DFT results

Compound, Case, Functional, Remark, "Core-level Pd 3d5/2 binding energy (from the Fermi level, calibrated to one measured line) [eV]", Core-level Pd 3d5/2 binding-energy shift (relative to the substrate's own line) [eV]
clean Pd(111), "surface Pd atom (bonded to 9 Pd, and to F of the adsorbate; level with the adsorbate-free surface's top heavy atom; one of 8 alike) beside reacted ClF3 (split into Cl (on Pd) and 3 × F (on Pd)), coverage 0.95 per nm²", RPBE ΔSCF on r2SCAN+rVV10 geometries, "its lab check passed, but had no case like this; other products may be lower", 334.82, -0.27